First-principles data

compound; symmetry; method; remark; result; lab value
CSZr2 MAX phase; -; DFT-PBEsol; -; "product of λ and the phonons' mean square energy 229 meV²; logarithmic mean energy of the phonons that couple 31.5 meV"; -
Ti5Si3C; P63/mcm; DFT-r2SCAN; -; energy of formation -0.9 eV/atom; -
hardystonite (Ca2O7Si2Zn); -; DFT-r2SCAN; -; "density 3.42 g/cm³; energy above competing phases 8 meV/atom; cohesive energy 5.90 eV/atom"; density 3.4 g/cm³ (hardystonite, natural mineral, from specific gravity)
NaMg2Au; Fm-3m; DFT-r2SCAN; -; ratio of the second-greatest to the greatest of the three principal plasma energies 1; -
AsBrO; P21/c; DFT-HSE06; -; calculated least direct gap 2.88 eV; -
Mg7H12F2; P2/m; DFT-HSE06; without LO-TO splitting; top optical phonon 1506 cm-1; -
Br6GeMgRb2; P21/c; DFT-HSE06; -; calculated band gap 3.8 eV; -
Mg9N2O9Sc2; I4/mmm; DFT-r2SCAN; -; energy above competing phases 40 meV/atom; -